Compound, Symmetry, Case, Theory, Result
Nb₁₄PdPt, "Cmmm, orthorhombic", -, r²SCAN, CIE L* 84; color coordinate a* -1; CIE b* 8; C* 8
CsK3Sb2O5, Cm, 121Sb Mössbauer spectrum, r²SCAN, mean IS (vs. InSb) 0.36 mm/s
CuIn₂AsSe₂, "I4̄m2, tetragonal", -, r2SCAN+rVV10, V_zz at the Cu nucleus 0.12 ×10²¹ V/m²; Cu quadrupolar asymmetry parameter η_Q 0.00; absolute value of the nuclear quadrupole coupling constant of copper 0.632 MHz; max. NQR freq. (Cu) 0.316 MHz; V_zz at the In nucleus 3.74 ×10²¹ V/m²; In quadrupolar asymmetry parameter η_Q 0.82
Li2Ni3AsO8, R-3, -, r2SCAN+U shifted to the HSE06 gap, long-wavelength refractive index 2.29; electronic part of the relative permittivity (ε_el) 5.24; refractive index n (λ = 589 nm) 2.51; optical anisotropy Δn in the long-wavelength limit 0.069; double refraction for 589 nm light 0.150; direct-transition absorption onset at α = 1 × 10⁴ cm⁻¹ 2.60 eV
Bi₂MoO₆, "P4₂/mnm, tetragonal", -, r²SCAN, m_e* 0.64 m_0
K₂Pt(CO₃)₂, "C2/m, monoclinic", -, r²SCAN, m_e* 0.89 m_0
ZrVAl6, P4/mmm, -, r²SCAN, spontaneous magnetization 0.012 T; spin polarization ratio at the Fermi level -7 %
K3Tb2SbTe6, C2/m, -, r2SCAN+rVV10, Sb–Te nearest-neighbor distance 3.08 Å; Tb–Te nearest-neighbor distance 3.10 Å; K–Te nearest-neighbor distance 3.48 Å
SrAg₂O₄, "I4₁/a, tetragonal", -, HSE06, theoretical minimum vertical gap between the valence and conduction bands 2.58 eV; theoretical band gap in the presence of spin-orbit coupling 2.47 eV
Sr₂CuZnGa₂, "Ibam, orthorhombic", -, r²SCAN, unscreened Drude ħω_p 3.76 eV; minimum unscreened plasma energy over polarizations 1.51 eV; energy of the lowest-lying plasmon 11.21 eV; negative of the ratio of the real to the imaginary part of the permittivity at 633 nm 0.16; solar absorptance α_s (opaque) 41 %; visible light transmittance of a 10 nm film 25 %
Sn5Te6, C2/m, -, r2SCAN+rVV10, DOS at E_F with SOC 0.43 per eV per atom
Y2Ni3IrAs4, P-4m2, -, r²SCAN, maximum ρλ over the transport axes 37.0 ×10⁻¹⁶ Ω m²